- TlSe-type In0.5Ga0.5Se, neutral V_In, 32-atom cell: HSEsol (remark: doubtful: a reported test of magnetic order or of stability may not show what is said of it) density of states N(E) averaged over approximately E_F ± 0.4 eV 0.203 states/eV per atom
- rhombohedral Zn2CrAl3O8 (R-3m), neutral V_Zn, 28-atom cell: HSE (remark: doubtful) calculated largest energy gap near the Fermi level 1.401 eV